According to PBEsol, Sn3TeO4Br2 in Amm2 has a bulk modulus of 48 GPa.

According to PBEsol, Ga5NAs4 in Imm2 has a bulk modulus of 79 GPa.

At the EAM (force field) level, Fe3Ni4 in Immm shows a bulk modulus of 251 GPa.

At the PET-OMat-S (machine-learned potential) level, Fe2Sb3 in R-3c shows a bulk modulus of 108 GPa.

According to SevenNet-0 (machine-learned potential), Co3Cu in Pmmn has a bulk modulus of 167 GPa.

According to EAM (force field), CoPtCu3 in Cm has a bulk modulus of 145 GPa.

At the PBEsol level, Hf2Au3Cu in P4mm shows a bulk modulus of 169 GPa.

According to HSE06, Hf4MoWSi4 in P4/m has a bulk modulus of 189 GPa.

At the PET-MAD-S 1.6 (machine-learned potential) level, Hg6SeSTe4 in Cm shows a bulk modulus of 42 GPa.

According to PBEsol, Co3Al4 in R-3m has a bulk modulus of 159 GPa.

At the PBEsol level, Ti2WCo in Cmmm shows a bulk modulus of 198 GPa.

At the GFN1-xTB (tight binding) level, SnSi2Ge3 in Pm shows a bulk modulus of 72 GPa.

At the PBEsol level, InGaAl4P6 in P1 shows a bulk modulus of 83 GPa.

According to PBEsol, AgZnAlSe3 in P1 has a bulk modulus of 62 GPa.

At the HSE06 level, Sr2FeRuO6 in Fm-3m shows a bulk modulus of 178 GPa.

At the MACE-MPA-0 (machine-learned potential) level, Ca2ZrSnP2N2 in P2/m shows a bulk modulus of 93 GPa.